First-principles data

## Ba3Ge6O12N2 in P-3, at 300 K
DFT-r2SCAN results
frequency below which phonons contribute 50% of κ$_L$ in 100 nm grains: 56 cm⁻¹
frequency below which phonons contribute 90% of κ$_L$ in 100 nm grains: 286 cm⁻¹

## permingeatite (Cu$_3$SbSe$_4$), at 300 kelvin
DFT-r2SCAN results
3rd-order/2nd-order force ratio in percent for thermal displacements with classical statistics: 26
four-phonon scattering as a percentage of all scattering of heat-carrying phonons: 15
percentage contribution of tunneling to thermal conductivity: 3